Sc₂ZnSe (#63) | PET-MAD-S 1.6 (machine-learned potential) | bulk modulus K 74 GPa
CsKRbAu₃As₂ (#166), periodic 2/2 multilayer | PBEsol | heat of formation -0.5 eV atom⁻¹
Ga2TeSSe (Cc) | optB88-vdW | calculated E_gap 1.7 eV
RbTlF₂ (#38), periodic 1/1 multilayer | LDA (remark: doubtful) | orientationally averaged effective hole mass (harmonic average) 0.703 m0
TaTiW2 (Pmmm), 3 + 3 superlattice | EAM (force field) | GH 101.2 GPa | Hill Young's modulus EH 265.4 GPa | Poisson's ratio (Hill) 0.311 | aggregate compressional wave velocity VP 4.988 km s⁻¹ | transverse acoustic velocity vT in polycrystalline form 2.612 km s⁻¹ | elastic-constant Debye temperature TD 340.4 K
Na₄SiGeO₆ (#8), periodic 2/2 multilayer | SOGGA | V/N 13 A^3/atom
Sc₃TiPt₂ (#123) | TM | density of states N(E) averaged over approximately EF ± 0.4 eV 0.930 states/eV per atom
MoWFe₂Pt₄ (#123), periodic 1/1 multilayer | r2SCAN | aggregate compressional wave velocity VP 5.039 km s⁻¹ | transverse acoustic velocity vT in polycrystalline form 2.792 km s⁻¹ | elastic-constant Debye temperature TD 379.2 K
Ba2Sr3Pt (Immm) | PBEsol | density of states N(E) averaged over approximately EF ± 0.4 eV 1.010 states/eV per atom
Fe₆AlCd (#200), periodic 1/1 multilayer | PBEsol | density of states N(E) averaged over approximately EF ± 0.4 eV 0.825 states/eV per atom | spin polarisation near the Fermi level -22.30 % | maximum atom-resolved spin moment 2.253 μB | E_MCA (positive: easy axis, negative: easy plane) 0.000 meV atom⁻¹ | MCA energy density (+ easy axis, − easy plane) 0.000 MJ/m³ | orbital magnetic moment μL of the most magnetic species 0.056 μB
IrRhSi₂ (#11), periodic 1/1 multilayer | PBEsol+DMFT | maximum dynamically screened moment of a d shell in the paramagnetic state 0.000 μB | maximum equal-time d-shell moment 1.153 μB | quasi-particle mass in units of the bare band mass 1.022
SnSi3 (I-42d) | LMBJ | orientationally averaged effective hole mass (harmonic average) 0.269 m0
Ta₃FeNi (#67), periodic 2/2 multilayer | PET-OMat-S (machine-learned potential) | heat of formation -0.1 eV atom⁻¹
MgMnSe2 (P4/mmm), 3 + 3 superlattice | HISS (remark: not the ground state) | calculated E_gap 1.7 eV
SrCo₂Ga (#59) | MACE-MPA-0 (machine-learned potential) | elastic-constant Debye temperature TD 235.1 K
Au₃GaTe₂Se₂ (#42), periodic 1/1 multilayer | HSE06 | calculated E_gap 0.0 eV
Rh₂PtTi₂Al₂ (#160), periodic 1/1 multilayer | r2SCAN | volumetric mass density 8.420 g/cm3 | ⟨dNN⟩ 2.554 Å | unit-cell parameter a 4.267 Å | unit-cell parameter c 20.66 Å | Al–neighbour distance averaged over the 11 closest atoms 2.783 Å | Ti–neighbour distance averaged over the 11 closest atoms 2.786 Å
Cr₄AsP (#123), periodic 1/1 multilayer | PBEsol (remark: not the ground state) | net magnetic moment μ 1.2 Bohr magnetons per atom
Sr₂Y₂CuAgSeSTe₄ (#8), periodic 2/2 multilayer | r2SCAN | Cu–neighbour distance averaged over the 4 closest atoms 2.571 Å | Ag–neighbour distance averaged over the 4 closest atoms 2.690 Å
Sc₂SeSF₂ (#11), periodic 2/2 multilayer | PET-MAD-S 1.6 (machine-learned potential) | bulk modulus K 109 GPa
WIr₂ (#12) | PBEsol | heat of formation -0.2 eV atom⁻¹
CaMgSbI, nanosheet, 180°-twisted bilayer, I-on-I stacking | GW (G₀W₀@r2SCAN) | calculated smallest direct gap 3.474 eV
AlGaTe₂ (#123), periodic 1/1 multilayer | LDA (remark: doubtful: it includes the strain energy of another functional's geometry) | heat of formation -0.3 eV atom⁻¹
Ca₂Ni₃CuSi₂ (#156) | SevenNet-0 (machine-learned potential) | second-order elastic constant C44 15.85 GPa | Poisson's ratio (Hill) 0.302 | aggregate compressional wave velocity VP 4.764 km s⁻¹ | transverse acoustic velocity vT in polycrystalline form 2.535 km s⁻¹ | elastic-constant Debye temperature TD 325.9 K